N on O's site in amorphous In-Ga oxide (In:Ga = 1:1) (at an O site originally bonded to In at 2.05 Å, In at 2.06 Å, In at 2.09 Å) was studied in HSE06 (relaxed in HSE06) (remark: a learned potential made the glass; not checked against measurements, and a related check on crystals missed; the RPA puts such levels lower in energy; one site in one model), where its trap depth Ec − Et (+/-) equals 0.40 eV.
La-substituted polar orthorhombic Hf0.75Zr0.25O2 with La on 6.25% of cation sites and 1.56% of the O sites vacant to compensate it (stress-free, one quasi-random Hf23Zr7La2O63 cell, single domain, axis 1 the long one and 3 along the polarization as counted from fluorite) was studied in r2SCAN+rVV10, where its frozen-ion piezoelectric constant e33 equals 0.59 C m⁻², its ion-relaxation contribution to e33 equals -2.07 C m⁻² and its clamped-ion elastic stiffness C33 equals 429 GPa.